Computed values

## slab of Ge(111) whose top-layer atoms are each capped with one H, etch step (*Ge)SiCl3 + HF(g) → *GeH + SiCl3F(g) (HF breaking the last Si-Ge back bond), cell area 1.25 nm²
transition-state theory on HSE06-D3(BJ)//r2SCAN+rVV10 results
remark: r2SCAN+rVV10 missed its lab check on barriers
base-10 logarithm of the reaction rate in s⁻¹ per unoccupied site, starting from the gaseous reactant at 1 Torr and 25 °C: -26.0
base-10 logarithm of the reaction rate in s⁻¹ per unoccupied site, starting from the gaseous reactant at 1 Torr and 250 °C: -13.7
base-10 logarithm of the reaction rate in s⁻¹ per unoccupied site, starting from the gaseous reactant at 1 Torr and 600 °C: -7.0
log10 of the rate constant in s⁻¹ for reaction from the adsorbed state at 25 °C: -19.8
log10 of the rate constant in s⁻¹ for reaction from the adsorbed state at 250 °C: -6.4

## α-cristobalite SiO2(101) with 4.9 single silanols per nm², reaction O-Mo(NtBu)2(NMe2)* + H2O → O-Mo(NtBu)(NHtBu)(NMe2)(OH)* (addition across a double bond; following O-H* + Mo(NtBu)2(NMe2)2 → O-Mo(NtBu)2(NMe2)* + HNMe2; the grafted Mo is bonded to one O of the surface), 1.63 nm² cell
transition-state theory on rev-vdW-DF2//r2SCAN+rVV10 results
remark: not checked against measurements
log₁₀ of the rate of crossing the barrier from the gas, per free site, in s⁻¹, at p = 1 Torr and T = 100 °C: 4.0
log₁₀ of the rate of crossing the barrier from the gas, per free site, in s⁻¹, at p = 1 Torr and T = 200 °C: 3.5
log₁₀ of the rate of crossing the barrier from the gas, per free site, in s⁻¹, at p = 1 Torr and T = 300 °C: 3.2
log₁₀ of the rate of crossing the barrier from the gas, per free site, in s⁻¹, at p = 1 Torr and T = 400 °C: 3.0
log10 of the rate constant in s⁻¹ from the adsorbed state at 100 °C: 6.6
log10 of the rate constant in s⁻¹ from the adsorbed state at 200 °C: 7.9

## (0001) surface of β-Si₃N₄ covered with NH₂ (6.0 nm⁻²) and NH (6.0 nm⁻²), reaction N-H* + BMe3 → N-BMe2* + CH4 (first ligand exchange), cell area 1.50 nm²
transition-state theory on RPBE//r2SCAN+rVV10 results
remark: r2SCAN+rVV10 missed its lab check on barriers
base-10 logarithm of the forward reaction rate (s⁻¹ per vacant site) for the gaseous reactant at 1 Torr and 100 °C: -22.0
base-10 logarithm of the forward reaction rate (s⁻¹ per vacant site) for the gaseous reactant at 1 Torr and 200 °C: -17.5
base-10 logarithm of the forward reaction rate (s⁻¹ per vacant site) for the gaseous reactant at 1 Torr and 300 °C: -14.6
base-10 logarithm of the forward reaction rate (s⁻¹ per vacant site) for the gaseous reactant at 1 Torr and 400 °C: -12.5

## dimerized silicon (100)-(2×1) with one Si–H bond per dimer atom, reaction Si-H* + BMe3 → Si-BMe2* + CH4 (ligand exchange on a hydrogen-ended surface), cell area 1.18 nm²
transition-state theory on HSE06-D3(BJ)//r2SCAN+rVV10 results
remark: not checked against measurements
base-10 logarithm of the forward reaction rate (s⁻¹ per vacant site) for the gaseous reactant at 1 Torr and 100 °C: -8.9
base-10 logarithm of the forward reaction rate (s⁻¹ per vacant site) for the gaseous reactant at 1 Torr and 200 °C: -7.1
base-10 logarithm of the forward reaction rate (s⁻¹ per vacant site) for the gaseous reactant at 1 Torr and 300 °C: -5.8
base-10 logarithm of the forward reaction rate (s⁻¹ per vacant site) for the gaseous reactant at 1 Torr and 400 °C: -4.9
log10 of the rate constant (s⁻¹) for reaction from the adsorbed state at 100 °C: -2.4
log10 of the rate constant (s⁻¹) for reaction from the adsorbed state at 200 °C: 0.3

## otherwise uncovered (110) surface of GaAs, reaction PH3(g) + Cl* → PH2* + HCl(g) (exchange with a surface group; the molecule's H atom bonds to the surface group's Cl atom, and the rest of the molecule stays on the surface) at a surface Ga atom, with an H-terminated As neighbour, 1.35 nm² supercell
transition-state theory on RPBE//r2SCAN+rVV10 results
remark: not checked against measurements; a lower path may exist; the barrier may be largely the molecule's release from another site
log₁₀ of the rate of crossing the barrier from the gas, per free site, in s⁻¹, at p = 1 Torr and T = 400 °C: -5.7
log₁₀ of the rate of crossing the barrier from the gas, per free site, in s⁻¹, at p = 1 Torr and T = 550 °C: -4.2
log₁₀ of the rate of crossing the barrier from the gas, per free site, in s⁻¹, at p = 1 Torr and T = 700 °C: -3.1
log10 of the rate constant in s⁻¹ from the adsorbed state at 400 °C: 2.9
log10 of the rate constant in s⁻¹ from the adsorbed state at 550 °C: 4.7
log10 of the rate constant in s⁻¹ from the adsorbed state at 700 °C: 5.9

## otherwise H-covered 3C-SiC(001)-2×1, reaction SiCl4(g) → SiCl3* + Cl* (dissociative adsorption) at the two atoms of one dimer (bare Si and bare Si), 1.52 nm² cell
transition-state theory on r2SCAN+rVV10 results
remark: this method missed its lab check on barriers
log₁₀ of the rate of crossing the barrier from the gas, per free site, in s⁻¹, at p = 1 Torr and T = 1100 °C: 2.2
log₁₀ of the rate of crossing the barrier from the gas, per free site, in s⁻¹, at p = 1 Torr and T = 1350 °C: 2.2
log₁₀ of the rate of crossing the barrier from the gas, per free site, in s⁻¹, at p = 1 Torr and T = 1600 °C: 2.2
log10 of the rate constant in s⁻¹ from the adsorbed state at 1100 °C: 11.3